Q: What does DFT-PBEsol give for RbNaCdTe2 (I-4m2)?
A: The theoretical VBM–CBM gap is 0.98 eV.

Q: What does DSH give for Al5AsPSb3 (Imm2)?
A: The theoretical VBM–CBM gap is 1.75 eV.

Task: estimate the r2SCAN+D3(BJ) result for Hf3GeO8 (I-42m).
Answer: ε(0) 22.0

Task: estimate the vdW-DF2 result for F6Tl2Zr (P-3m1) (biaxially strained by +3% in the (0001) plane, cell otherwise fixed).
Answer: energy difference ΔE with respect to the unstrained lattice 7.818 meV/atom and mean in-plane stress σ_∥ (positive = tensile) 2.189 GPa

Q: What does r2SCAN+D4 give for In3GaSe3S (R3m) (remark: doubtful: it includes the strain energy of another functional's geometry)?
A: The formation energy from the elements is -0.67 eV per atom.

Task: estimate the DFT (LDA) result for rocksalt CaO (-2% (110) biaxial strain).
Answer: theoretical minimum vertical band gap 3.743 eV
When unstrained CaO (NaCl type, Fm-3m) is measured, the smallest direct gap is 6.88 eV (single crystal, 2 K, direct gap at X point).

Q: What does DFT-PBEsol give for Mg2S4TeZn3 (R3m) (+1.5% (0001) biaxial strain)?
A: The energy difference ΔE with respect to the unstrained lattice is 3.484 meV/atom and the mean in-plane stress σ_∥ (positive = tensile) is 1.642 GPa.

Task: estimate the GFN1-xTB (tight binding) result for AsIn4P2Sb (I-42m) (remark: without LO-TO splitting).
Answer: maximum zone-center phonon frequency (no LO-TO splitting) 322 cm^-1